When AlIn3NP3 (Cm) is calculated with r²SCAN, the calculated density is 4.661 g cm⁻³, the average distance from each atom to its closest neighbor is 2.257 Å, the unit-cell parameter a is 12.84 Å, the lattice parameter b is 3.949 Å, the lattice constant c is 6.841 Å and the conventional unit cell angle β is 100.7 deg. We ran r²SCAN on KLaSeTe (R3m, no. 160) and found that its calculated density is 4.473 g cm⁻³, its average distance from each atom to its closest neighbor is 3.189 Å, its unit-cell parameter a is 4.566 Å, its lattice constant c is 23.72 Å and its average nearest-neighbor distance at the 6-coordinate K site is 3.466 Å.